Calculated properties

## clean NiAl(110) surface, ordered monolayer of the thiol C6H6S (R-SH → RS* + ½ H2, R = phenyl), coverage 4.33 molecules nm⁻², 2 per surface cell
rev-vdW-DF2 results
remark: this kind of calculation missed its lab check
ML thickness (top atom of uncoated substrate to top atom of film, leaving out H): 5.7 Å

## bare WC(0001), ending in W, ordered monolayer of the carboxylic acid C11H5F17O2 (R-COOH → RCOO* + ½ H2, R = 1H,1H,2H,2H-perfluorodecyl), coverage 3.42 molecules nm⁻², 1 per surface cell
rev-vdW-DF2 results
remark: this kind of calculation missed its lab check; a carboxylate has bent over, and binds through its carbon too
ML thickness (top atom of uncoated substrate to top atom of film, leaving out H): 13.4 Å

## pristine Cu(100), ordered monolayer of the carboxylic acid C12H25NO2 (R-COOH → RCOO* + ½ H2, R = 11-aminoundecyl), coverage 4.51 molecules nm⁻², 2 per surface cell
rev-vdW-DF2 results
remark: this kind of calculation missed its lab check
ML thickness (top atom of uncoated substrate to top atom of film, leaving out H): 15.1 Å

## clean RuAl(110) surface, ordered monolayer of the carboxylic acid C9H18O2 (R-COOH → RCOO* + ½ H2, R = octyl), coverage 3.99 molecules nm⁻², 1 per surface cell
rev-vdW-DF2 results
remark: this kind of calculation missed its lab check; r2SCAN+rVV10's magnetism here may be an artefact
ML thickness (top atom of uncoated substrate to top atom of film, leaving out H): 10.0 Å

## pristine Ni(111), ordered monolayer of the alkyne C14H26 (R-C≡CH → RCC* + ½ H2, R = dodecyl), coverage 3.85 molecules nm⁻², 1 per surface cell
rev-vdW-DF2 results
remark: this kind of calculation missed its lab check
ML thickness (top atom of uncoated substrate to top atom of film, leaving out H): 12.4 Å

## bare monoclinic ZrO2(-111), ordered monolayer of the sulfonic acid C4H10O3S (R-SO3H → RSO3* + H*, R = butyl, H* on a surface anion), 4.51 molecules per nm², 2 per cell
rev-vdW-DF2 results
remark: this kind of calculation missed its lab check
ML thickness (top atom of uncoated substrate to top atom of film, leaving out H): 7.1 Å

## OH-terminated 4H-SiC(0001), one OH per outermost Si atom, ordered monolayer of the silanetriol C10H7F17O3Si (O-H* + R-Si(OH)3 → O-Si(OH)2R* + H2O, R = 1H,1H,2H,2H-perfluorodecyl), coverage 2.44 molecules nm⁻², 1 per surface cell
rev-vdW-DF2 results
remark: this kind of calculation missed its lab check; on the hexagonally stacked one of this polytype's two terraces; the silanes aren't cross-linked
ML thickness (top atom of uncoated substrate to top atom of film, leaving out H): 10.6 Å

## clean h-La₂O₃(0001) surface, ordered monolayer of the alcohol C4H10O (R-OH → RO* + H*, R = butyl, H* on a surface anion), coverage 4.99 molecules nm⁻², 2 per surface cell
rev-vdW-DF2 results
remark: this kind of calculation missed its lab check; includes a rearrangement of the surface
ML thickness (top atom of uncoated substrate to top atom of film, leaving out H): 6.1 Å

## bare Re(0001), ordered monolayer of the amine C18H39N (R-NH2 → RNH2*, R = octadecyl), 4.36 molecules per nm², 2 per cell
rev-vdW-DF2 results
remark: this kind of calculation missed its lab check
ML thickness (top atom of uncoated substrate to top atom of film, leaving out H): 19.7 Å

## clean GaN(10-10) surface, ordered monolayer of the thiol C11H24OS (R-SH → RS* + H*, R = 11-hydroxyundecyl, H* on a surface anion), coverage 3.04 molecules nm⁻², 1 per surface cell
rev-vdW-DF2 results
remark: this kind of calculation missed its lab check
ML thickness (top atom of uncoated substrate to top atom of film, leaving out H): 9.7 Å

## bare CoSi2(111), ending in a Si-Co-Si trilayer, ordered monolayer of the carboxylic acid C13H26O2 (R-COOH → RCOO* + ½ H2, R = dodecyl), coverage 5.47 molecules nm⁻², 2 per surface cell
rev-vdW-DF2 results
remark: this kind of calculation missed its lab check; includes a rearrangement of the surface
ML thickness (top atom of uncoated substrate to top atom of film, leaving out H): 16.7 Å

## bare Rh(111), ordered monolayer of the thiol C7H8S (R-SH → RS* + ½ H2, R = benzyl), 4.02 molecules per nm², 2 per cell
rev-vdW-DF2 results
remark: this kind of calculation missed its lab check
ML thickness (top atom of uncoated substrate to top atom of film, leaving out H): 6.5 Å

## pristine Pd(111), ordered monolayer of the carboxylic acid C7H6O2 (R-COOH → RCOO* + ½ H2, R = phenyl), coverage 4.36 molecules nm⁻², 2 per surface cell
rev-vdW-DF2 results
remark: this kind of calculation missed its lab check; r2SCAN+rVV10's magnetism here may be an artefact
ML thickness (top atom of uncoated substrate to top atom of film, leaving out H): 6.9 Å

## bare MgO(100), ordered monolayer of the thiol C8H18S (R-SH → RS* + H*, R = octyl, H* on a surface anion), 3.25 molecules per nm², 2 per cell
rev-vdW-DF2 results
remark: this kind of calculation missed its lab check; protons moved, so the layer isn't quite the equation's product
ML thickness (top atom of uncoated substrate to top atom of film, leaving out H): 8.5 Å

## pristine Ta(110), ordered monolayer of the phosphonic acid C12H11O3P (R-PO(OH)2 → RPO3H* + ½ H2, R = biphenyl-4-yl), coverage 5.21 molecules nm⁻², 2 per surface cell
rev-vdW-DF2 results
remark: this kind of calculation missed its lab check; a proton has passed between the heads, so the equation gives their average form
ML thickness (top atom of uncoated substrate to top atom of film, leaving out H): 11.9 Å

## bare rutile TiO2(110), ordered monolayer of the carboxylic acid C12H25NO2 (R-COOH → RCOO* + H*, R = 11-aminoundecyl, H* on a surface anion), 2.61 molecules per nm², 1 per cell
rev-vdW-DF2 results
remark: this kind of calculation missed its lab check; sensitive to the slab's thickness
ML thickness (top atom of uncoated substrate to top atom of film, leaving out H): 8.6 Å